## zinc-blende SiC, B dopant on a Si site, defects of charge -1 at 1 × 10²⁰ cm⁻³, no scattering by free electrons or holes
PBEsol (partly with r²SCAN force constants) + T-matrix and Boltzmann transport results
remark: the same calculation in r2SCAN missed its lab check on dopants that give free carriers; the defect's scattering is probably a little low
lattice thermal conductivity at 300 K with defect scattering from force-constant changes only: 432 W/m-K